Q: What does r²SCAN give for SnCu₂Pd₉ [P4/mmm]?
A: The real part of the dielectric function at 633 nm is -12 and the optical dielectric constant (imaginary part, 633 nm) is 18.